Simulation summary

LuOs2Si2 [I4/mmm], r2SCAN structure; LAK; average carrier speed at the Fermi level: 5.32 ×10⁵ m/s
C40 VSi2(0001) / 7 atomic planes of Ta-terminated rock-salt TaN(111) / C40 VSi2(0001) junction, written from the bottom layer up, lattice-matched with 3:7:3 surface cells, strains up to 3.1%, close-packed rows misoriented by 18° at the lower interface and 18° at the upper; r2SCAN (remark: an idealized interface); perpendicular distance from the topmost atomic plane of the lower VSi2 to the lowest atomic plane of TaN: 2.25 Å; shortest Si-N distance across the bottom TaN/VSi2 interface: 3.56 Å; shortest Si-Ta distance across the bottom TaN/VSi2 interface: 2.46 Å; shortest V-N distance across the bottom TaN/VSi2 interface: 3.68 Å; shortest V-Ta distance across the bottom TaN/VSi2 interface: 2.58 Å
gaseous MoOClI, name: chloroiodooxomolybdenum; B2GP-PLYP-D3(BJ)//ωB97X-D3(BJ) (remark: the singlet is spin-contaminated, so the true gap is probably about twice this); S–T gap E_singlet − E_triplet (without ZPVE): 0.26 eV
gaseous GaMe2Et, name: ethyldimethylgallium; B2GP-PLYP-D3(BJ)//ωB97X-D3(BJ) (remark: not checked against measurements); IP_ad: 8.05 eV
a-InGaZnO (In:Ga:Zn = 2:2:1), O atom (bonded to 1 In, 1 Ga and 2 Zn at 1.87 to 2.33 Å), quenched structure 6, no defects; r2SCAN (remark: such values missed their lab check; a learned potential made the glass); ¹⁷O quadrupolar coupling constant C_Q: 4.06 MHz; asymmetry η_Q of the quadrupole coupling tensor: 0.76
Hf0.5Zr0.5O2/SiO2 bilayer on (001) silicon, model's 4 O atoms bonded to three Zr and one Hf in the amorphous Hf0.5Zr0.5O2 in a stack; PBEsol on HSE06 geometries (remark: atoms' shifts narrowly missed their lab check; one small model of the interface; includes this model's interface dipole); mean O 1s core-electron binding energy (CEBE) shift in the initial-state picture, relative to the mean CEBE inside the amorphous SiO2 atop the channel: -0.03 eV; lowest initial-state O 1s chemical shift referenced to the average binding energy in the interior of the amorphous SiO2 on the upper channel surface: -0.25 eV; maximum O 1s BE shift without core-hole relaxation, w.r.t. the mean inside the a-SiO2 on the channel's top side: 0.22 eV
hydroxylated α-Al2O3(0001), with 15.3 bridging OH per nm², O atom (in a molecule with no bond to the surface; bonded to C; accepting 2 H bonds from O) of intact adsorbed acetic acid, coverage 0.73 per nm²; PBEsol ΔSCF on r2SCAN+rVV10 geometries; oxygen 1s ionisation energy referred to the adsorbate-free surface's vacuum level after calibration against a single measured line: 536.69 eV; O 1s CLS relative to the substrate component: 2.35 eV
isolated neutral N–Ti atom pair, lowest-energy state found, with respect to the isolated atoms; scalar-relativistic ωB97M-V (remark: not checked against measurements); interatomic potential energy U(r) at r = 0.1 Å: 11203.4 eV; interatomic potential energy U(r) at r = 0.125 Å: 7850.5 eV; interatomic potential energy U(r) at r = 0.15 Å: 5769.7 eV; interatomic potential energy U(r) at r = 0.2 Å: 3368.7 eV; interatomic potential energy U(r) at r = 0.25 Å: 2101.5 eV; interatomic potential energy U(r) at r = 0.3 Å: 1387.2 eV
atomic Si adlayer on Mo(111), A = 1.2 nm²; RPBE//rev-vdW-DF2; adsorbate formation energy averaged over the layer, 0.8 nm⁻², with chemical potentials set by SiH4(g) and H2(g): -1.67 eV; adsorbate formation energy averaged over the layer, 5.8 nm⁻², with chemical potentials set by SiH4(g) and H2(g): -1.76 eV; adsorbate formation energy averaged over the layer, 6.7 nm⁻², with chemical potentials set by SiH4(g) and H2(g): -1.58 eV; adsorbate formation energy averaged over the layer, 8.3 nm⁻², with chemical potentials set by SiH4(g) and H2(g): -1.31 eV; adsorbate formation energy averaged over the layer, 11.6 nm⁻², with chemical potentials set by SiH4(g) and H2(g): -0.99 eV; adsorbate formation energy averaged over the layer, 14.1 nm⁻², with chemical potentials set by SiH4(g) and H2(g): -0.83 eV
otherwise clean Si(001)-2×1, reaction AsH* → As* + H* (decomposition of an adsorbed fragment; the group's H moves to a surface Si atom that is two bonds from its site) bridging the two atoms of one dimer (Si and Si), 2.36 nm² cell; rev-vdW-DF2//r2SCAN+rVV10 (remark: r2SCAN+rVV10 missed its lab check on barriers; a spin crossing wasn't calculated; its electronic state is in doubt; the path was followed in a higher electronic state); reverse activation energy: 0.76 eV
amorphous ternary oxide containing indium and zinc in a mole ratio of 1 to 1, H atom (neighbours Zn at 1.76 Å (which has 4 O), Zn at 1.85 Å (4 O); nearest O at 2.41 and 2.43 Å) with the most spin in its sphere at interstitial H (charge 0; as H on metal; nearest metals Zn at 1.8 Å, Zn at 1.8 Å, In at 3.6 Å, In at 3.6 Å and Zn at 3.6 Å); r2SCAN (remark: a learned potential made the glass; this form is never the stable one in HSE06); site-projected s spin magnetisation (PAW sphere): 0.210 electrons
a-InGaZnO (In:Ga:Zn = 2:1:3), O atom (of a hydroxyl; neighbours Zn at 2.16 Å (which has 6 O), In at 2.19 Å (5 O), Zn at 2.28 Å (5 O); H at 0.974 Å; 0.97 Å from the defect) at interstitial H (charge -1; as a hydroxyl; nearest metals Zn at 2.5 Å, Zn at 2.5 Å, Zn at 2.6 Å, In at 2.7 Å and In at 2.7 Å); LAK on r2SCAN geometries (remark: such values missed their lab check; a learned potential made the glass; metals trap two of the electrons, and in HSE06 such forms are almost never as stable as charge +1; includes a lasting rearrangement of the glass); ¹⁷O quadrupolar coupling constant C_Q: -6.17 MHz; asymmetry η_Q of the quadrupole coupling tensor: 0.48
Al(C2H5)2(CH3) adsorbed on Al-terminated Al3Ti(110); r2SCAN+rVV10//rev-vdW-DF2 (remark: the same calculation in rev-vdW-DF2 missed its lab check on binding energies; some starts fell apart, so it may be short-lived); ΔG_ads (harmonic approximation, 200 °C, 10 Pa): 0.21 eV; ΔG_ads (harmonic approximation, 300 °C, 10 Pa): 0.51 eV; ΔG_ads (harmonic approximation, 400 °C, 10 Pa): 0.80 eV
monoclinic ZrO2, space group P21/c, with Y on 9.38% and V on 9.38% of cation sites, cell and ions relaxed to zero stress, single Zr26Y3V3O64 SQS cell; r2SCAN (remark: not checked against measurements); average high-frequency dielectric constant ε_∞: 5.02
a-InGaZnO (In:Ga:Zn = 4:2:3), In atom (bonded to 5 O; 2.57 Å from the defect) at an O vacancy holding two H (charge +2; as one H on metal and a hydroxyl; the missing O was bonded to 3 In; nearest metals In at 2.0 Å, In at 2.2 Å, In at 2.2 Å, Ga at 3.0 Å and Zn at 3.1 Å); r2SCAN (remark: not checked against measurements; a learned potential made the glass; without the cell's charged background, about 0.2 eV higher per unit of positive charge; with the core hole its sign may differ); ΔE_B(In 1s, initial state) with respect to the pristine-film In average: 0.34 eV; initial-state chemical shift of the In 1s XPS binding energy from the same atom's defect-free value: 0.43 eV
amorphous In2O3, In atom (bonded to 5 O at 2.04 to 2.21 Å), defect-free, quenched sample 2; r2SCAN (remark: such values missed their lab check, which had only other elements; a learned potential made the glass); C_Q (e²qQ/h) of ¹¹⁵In: -75 MHz; asymmetry η_Q of the quadrupole coupling tensor: 0.65
LaNiSi [I41md], at the r2SCAN equilibrium geometry; r2SCAN + SOC + Boltzmann transport with a constant mean free path (remark: the same calculation in r2SCAN missed its lab check); effective carrier density derived from the magnitude of the averaged Hall coefficient at 295 K: 3.20 ×10²² cm⁻³; Hall mobility per nanometre of carrier mean free path (T = 295 K): 0.942 cm2/V·s
HfO2(001) thin-film capacitor (polar Pca21 phase, NiO2-terminated LaNiO3(001) electrodes, short-circuited), 8 cation planes thick, cubic perovskite LaNiO3 strained to fit the film, abrupt single-domain model, polarization counted from cubic fluorite; LDA on r2SCAN+rVV10 geometries (remark: the same calculation in r2SCAN+rVV10 missed its lab check; the electrode is strained by up to 6.6%; an electrode reconstructed; a band edge is near the Fermi level in r2SCAN+rVV10, so carriers may spill into the film; includes any change in the interface's bonding); change in electron Schottky barrier height on polarization reversal (P away from minus toward the electrode): 0.20 eV
Pd(100) with one Pd atom 3.9 Å below the surface replaced by Pt; RPBE on rescaled rev-vdW-DF2 geometries (remark: the same calculation in rev-vdW-DF2 missed its lab check on pure metals); energy to replace one palladium atom with platinum using the elemental solids as reservoirs: -0.08 eV
Mo(OH)(ads) → MoO(ads) + H(ads) on hexagonal MoSi2(10-11) (Si termination); harmonic transition-state theory on rev-vdW-DF2 (remark: this method missed its lab check on barriers); log10 of the forward rate constant in s⁻¹ at 200 °C: 4.1; log10 of the forward rate constant in s⁻¹ at 300 °C: 5.5; log10 of the forward rate constant in s⁻¹ at 400 °C: 6.5; lg(k_rev/s⁻¹) at 300 °C, site-normalised, unit coverages: 2.4
gaseous hexane, C atom (bonded to 2 H and 2 C; the lower in binding energy of 2 such; one of 2 alike), isolated molecule; r2SCAN+rVV10; carbon–hydrogen bond length: 1.10 Å; C–C bond length: 1.52 Å
(Mg, Zr)-codoped wurtzite AlN (12.5% and 12.5% of cation sites, respectively) with the dopants ordered into continuous columns parallel to c, fully relaxed Al36Mg6Zr6N48 supercell, single-domain; HSE06 (remark: not checked against measurements); C11: 335 GPa; C12: 145 GPa; C13: 116 GPa; C33: 287 GPa; C44: 109 GPa
non-crystalline sp² BN, one H2 molecule, diffusion bottleneck in a single cell, its center 1.6 Å from the closest atom of the guest-free glass, closest contact d(H–N) = 1.50 Å; rev-vdW-DF2 on r2SCAN+rVV10 geometries (remark: not checked against measurements; the glass is a bond-switching model; for the intact gas, which may also react with the glass; the gas reacts beyond the saddle); energy barrier for permeation from the gas phase to the highest saddle point on the most favourable path through the glass: 2.20 eV; activation energy for diffusion, from the most stable site to the top of the easiest path through the glass: 2.38 eV
Sn-doped antipolar o-Hf0.5Zr0.5O2 (Pbca) with Sn on 6.25% of cation sites and 1.56% of O sites vacant without charge compensation, cell and ions relaxed to zero stress, single Hf15Zr15Sn2O63 SQS cell; HSE06 on r2SCAN+rVV10 geometries (remark: not checked against measurements); HOMO offset relative to the polar orthorhombic Pca2_1 phase, with levels aligned at the anions: 0.04 eV; lowest unoccupied level relative to that of the polar Pca21 phase, aligned at the anions: -0.08 eV
interstitial B at the Si-terminated CoSi2(111)–N-terminated WC-type TaN(0001) coincidence boundary, 1 solute per 0.86 nm², 7:12 surface unit cell match, twist angle 10.9°, TaN strain -2.2% and -2.2%; r2SCAN (remark: not checked against measurements; an idealized interface, with no sites tried inside the TaN; a lower structure may exist; the clean interface may be only metastable; the conductor would break within itself first; the fracture surfaces are metastable); interstitial-solute segregation energy to the CoSi2 fracture surface from bulk CoSi2 (negative for favorable segregation): -1.96 eV
W(110) with 25% of its top-layer atoms replaced by In; PBEsol (remark: the added element's arrangement is assumed); work function: 4.7 eV
clean GaN(10-10), reaction H2O(g) → OH* + H* (dissociative adsorption; OH goes to the Ga atom and H to the N atom) at two bonded surface atoms (bare Ga and bare N), 1.32 nm² cell; r2SCAN+rVV10; formed O-Ga bond length in the final state (FS): 1.80 Å; formed H-N bond length in the final state (FS): 1.02 Å
amorphous Si3N4 with 4.3 NH2 and 4.3 NH per nm², reaction Ru(tmm)(CO)3 → Ru(tmm)(CO)2* + CO (Ru(tmm)(CO)3 = tricarbonyl(trimethylenemethane)ruthenium) at a full inhibitor layer of acetic acid (bound by AcOH + NH2* → C2H3O2* + NH3; 4.3 per nm²), 1.16 nm² cell; rev-vdW-DF2//r2SCAN+rVV10 (remark: not checked against measurements; its edge-sharing tetrahedra may be unusually reactive; one patch of a glass that a learned potential made; the slab has a lower form); net reaction energy with reactants and products at infinite separation: 1.58 eV
InF3(01-12), reaction In* + 3 F* + Zn(C2H5)2(g) → In vacancy + InF2(C2H5)(g) + ZnF(C2H5)(g) at a top In atom (originally bonded to 6 F), 1.17 nm² cell; RPBE//r2SCAN+rVV10 (remark: r2SCAN+rVV10 missed its lab check on which materials etch); energy change of the overall reaction per etched atom: 2.50 eV
dimolybdenum nitride [I41/amd], aluminum substituting for molybdenum; r2SCAN; net Bader charge of aluminum: 1.87 e; magnetic moment on the Al atom: 0.0 Bohr magnetons; relaxation volume ΔV_rel: -0.8 Å^3; shortest aluminum-nitrogen distance: 1.96 Å
elementary step *SiH2OC(CH3)(CHC(CH3)(O)) → *acac + *SiH2 over RuSi(110) (CsCl-type, Ru/Si-terminated), acac: acetylacetonate; harmonic transition-state theory on rev-vdW-DF2 (remark: this method missed its lab check on barriers); log10 of the forward rate constant in s⁻¹ at 200 °C: 3.2; log10 of the forward rate constant in s⁻¹ at 300 °C: 5.1; log10 of the forward rate constant in s⁻¹ at 400 °C: 6.4; lg(k_rev/s⁻¹) at 300 °C, site-normalised, unit coverages: 9.5
HfSiO4 [I41/amd], vacancy of Si, charge -3, spin 1/2, about Cs symmetry, nucleus: Hf with 8 O at 2.05 to 2.26 Å, 2.05 Å from the atom with the most spin; HSE06 (remark: this charge is never the stable one; the isotropic part lacks core polarization); A_iso(¹⁷⁷Hf): -9.02 MHz; ¹⁷⁷Hf anisotropic hyperfine parameter b (A∥ = a + 2b): 2.54 MHz